{"formula": "LAU-type SiO2 at 270 K and 1 bar", "xc": "PBE-D3(BJ)", "framework energy above the quartz analogue [kJ/mol per T]": 11.5}